First-principles data

OH-terminated amorphous SiO$_{2}$ (4.1 OH nm⁻²), C atom (in C4H12N2Sn; bonded to 3 H and N; one of 4 alike) of the adsorbed product of the step O-H* + O-Sn(NMe2)3* → (O)2Sn(NMe2)2* + HNMe2 (earlier: Sn(NMe2)4 binds at O-H and loses NMe2 as HNMe2), adsorbed at a surface density of 0.69 × 10¹⁴ per cm² by r2SCAN+rVV10 (remark: one small patch, and a learned potential made the glass; the surface is metastable, as it has a lower form; the product may have lower forms) -> shortest bond length C-H 1.09 Å, longest bond length C-H 1.10 Å, bond length C-N 1.46 Å, height above the adsorbate-free surface's top heavy atom 2.8 Å
bare monoclinic HfO2(-111), C atom (in C6H18HfN3; bonded to 3 H and N; one of 6 alike) of the adsorbed product of the step Hf(NMe2)4 → Hf(NMe2)3* + NMe2*, coverage 0.76 per nm² by r2SCAN+rVV10 (remark: the product may have lower forms) -> shortest bond length C-H 1.09 Å, longest bond length C-H 1.10 Å, bond length C-N 1.45 Å, height above the adsorbate-free surface's top heavy atom 4.1 Å
(2×2)-O/Ru(0001) (0.25 ML, hcp hollow), C atom (bonded to 2 H and 2 C; one of 2 alike) of intact adsorbed Ru(EtCp)2, adsorbed at a surface density of 0.99 × 10¹⁴ per cm² by r2SCAN+rVV10 -> shortest bond length C-H 1.09 Å, longest bond length C-H 1.10 Å, shortest bond length C-C 1.51 Å, longest bond length C-C 1.53 Å, height above the adsorbate-free surface's top heavy atom 2.8 Å
clean Si(100)-p(2×2) with buckled dimers, C atom (in C2H6N; bonded to 3 H and N; one of 2 alike) of reacted SiH3(NMe2) (split into SiH3 (on Si) and C2H6N (on Si)), adsorbed at a surface density of 0.85 × 10¹⁴ per cm² by r2SCAN+rVV10 (remark: other products may be lower) -> shortest bond length C-H 1.09 Å, longest bond length C-H 1.10 Å, bond length C-N 1.45 Å, height above the adsorbate-free surface's top heavy atom 2.2 Å
NH$_{2}$/NH-terminated a-Si$_{3}$N$_{4}$ (4.3 NH$_{2}$ nm⁻², 4.3 NH nm⁻²), C atom (bonded to 3 H and N; one of 6 alike) of intact adsorbed ZrCp(NMe2)3, adsorbed at a surface density of 0.86 × 10¹⁴ per cm² by r2SCAN+rVV10 (remark: one small patch, and a learned potential made the glass; the surface is metastable, as it has a lower form; partly dissociated, with a bond stretched by over 18%; a bond of the surface opens) -> shortest bond length C-H 1.09 Å, longest bond length C-H 1.10 Å, bond length C-N 1.45 Å, height above the adsorbate-free surface's top heavy atom 3.2 Å
clean RuAl(110) surface, C atom (bonded to 3 H and Al) of intact adsorbed AlMe3, adsorbed at a surface density of 1.00 × 10¹⁴ per cm² by r2SCAN+rVV10 -> shortest bond length C-H 1.09 Å, longest bond length C-H 1.10 Å, bond length C-Al 1.96 Å, height above the adsorbate-free surface's top heavy atom 3.4 Å
bare Co(0001), C atom (bonded to 3 H and C) of intact adsorbed EtOH, coverage 1.19 per nm² by r2SCAN+rVV10 -> shortest bond length C-H 1.09 Å, longest bond length C-H 1.10 Å, bond length C-C 1.51 Å, height above the adsorbate-free surface's top heavy atom 3.5 Å
Mo(110), with half a layer of O in threefold hollows (2×1), C atom (bonded to 3 H and Al; one of 2 alike) of intact adsorbed AlMe2Cl, coverage 0.89 per nm² by r2SCAN+rVV10 (remark: at best metastable, as a reacted form is lower) -> shortest bond length C-H 1.09 Å, longest bond length C-H 1.10 Å, bond length C-Al 1.94 Å, height above the adsorbate-free surface's top heavy atom 2.9 Å
bare amorphous InGaZnO4, C atom (bonded to 3 H and C; C-C 1.51 Å) of intact adsorbed AlMe2(OiPr), coverage 0.86 per nm² by r2SCAN+rVV10 (remark: one small patch, and a learned potential made the glass) -> shortest bond length C-H 1.09 Å, longest bond length C-H 1.10 Å, height above the adsorbate-free surface's top heavy atom 0.9 Å
Ir(111)-(2×2)-O (θ = 1/4, fcc sites), C atom (bonded to 3 H and Si; one of 2 alike) of intact adsorbed SiMe2(NMe2)2, adsorbed at a surface density of 0.98 × 10¹⁴ per cm² by r2SCAN+rVV10 -> shortest bond length C-H 1.09 Å, longest bond length C-H 1.10 Å, bond length C-Si 1.85 Å, height above the adsorbate-free surface's top heavy atom 2.7 Å